Computed values

Q: What does r²SCAN+rVV10 give for the band of the antisymmetric P-H stretch of PH2 bonded to Si (one mode per cell) at the reacting site after the step PH3(g) → PH2* + H* (at two neighbouring top atoms (bare Si and bare Si)) on otherwise H-covered Si(111) (1.2 nm² cell) (remark: the product may have lower forms)?
A: The mean length of the stretching bonds is 1.423 Å and the Cartesian force constant between the bond's two atoms (along the bond) is 19.6 eV/Å².